DFT results

HSE run on Pb₃SSe₂ (C2/c, monoclinic), (0 1 0) slab, film thickness 19.2 Å finished: calculated smallest direct gap = 0.670 eV
r2SCAN+SOC run on magnesium lanthanum copper silicide (MgLa₂Cu₄Si₃) (C222, orthorhombic) finished: density of states within about 0.4 eV of the Fermi level = 0.432 states/eV per atom
r²SCAN run on perovskite CsCaH₃, neutral vacancy on the calcium sublattice (V(Ca)), simulation box of 40 atoms finished: net spin moment of the cell = 2 μB, largest spin moment on one atom = 0.128 μB
GGA-PBEsol run on Sc₄BBr₃Cl₂ (C2/m, monoclinic) (remark: without LO-TO splitting) finished: highest zone-center phonon = 555 cm-1
GGA-PBEsol run on Y₂AlIr₃ intermetallic (R3̄m, rhombohedral) finished: density of states within about 0.4 eV of the Fermi level = 0.598 states/eV per atom
r²SCAN run on titanium gallium oxide (Ti₃Ga₂O) (P4₁32, cubic), aluminum on the gallium site (Al(Ga)), 1/8 substitution finished: substitution energy = 0.0 eV
r2SCAN+D3(BJ) run on barium strontium tantalum oxide (Ba₃SrTa₂O₉) (P3̄m1, trigonal), cesium on the barium site (Cs(Ba)) (12-fold site), 16.7% Cs doping finished: net spin moment of the cell = 1 μB, largest spin moment on one atom = 0.110 μB
GGA-PBEsol run on MgGeP₂ (Fdd2, orthorhombic) finished: volume = 22 Å³/atom